## reaction AlCl* + H* → Al* + HCl* on θ-CuAl2(101)
non-spin-polarized r2SCAN+rVV10//rev-vdW-DF2 in VASP results
remark: the same calculation in rev-vdW-DF2 missed its lab check; these minima needn't be the lowest
ΔE‡_fwd relative to the local minimum adjoining the TS on the reactant side: 1.467 eV
activation energy for the back reaction from the local minimum just after the saddle point: 0.251 eV

## gas-phase dissociative electron attachment e⁻ + Co(CO)2(NO)(py) → Co(CO)2(py) + NO⁻, py: pyridine
ωB97M-V//ωB97X-D3(BJ) results
remark: not checked against measurements; spin-contaminated
E$_{th}$ (thermochemical, 0 K): 1.66 eV

## N-vacancy–2F complex near the interface of a Si$_{3}$N$_{4}$ overlayer on the polar Al$_{0.25}$Ga$_{0.75}$N faces, 1.2 Å on the a-Si$_{3}$N$_{4}$ side of interface 1, Al$_{0.25}$Ga$_{0.75}$N(0001) metal face
HSE06 results
remark: one site in one model; not checked against measurements
binding energy (positive if bound) relative to 2 separate atoms of interstitial F 4.7 Å into the amorphous Si3N4 (Fermi level at the VBM of Al0.25Ga0.75N): 5.85 eV
binding energy (positive if bound) relative to 2 separate atoms of interstitial F 4.7 Å into the amorphous Si3N4 (Fermi level at mid-gap of Al0.25Ga0.75N): 4.20 eV
binding energy (positive if bound) relative to 2 separate atoms of interstitial F 4.7 Å into the amorphous Si3N4 (Fermi level at the CBM of Al0.25Ga0.75N): -0.88 eV

## monoclinic zirconia, zirconium-site technetium, charge -1, spin 1, about C1 symmetry, nucleus: Zr with 7 O at 2.05 to 2.27 Å, 3.18 Å from the atom with the most spin
r2SCAN on HSE06 geometries results
remark: hardly checked against measurements for such a metal; the isotropic part is numerically unsure by about 3 MHz; the isotropic part lacks core polarization; in a test radical the isotropic part was over 25% off the all-electron value
isotropic component of the ⁹¹Zr hyperfine tensor: -6.51 MHz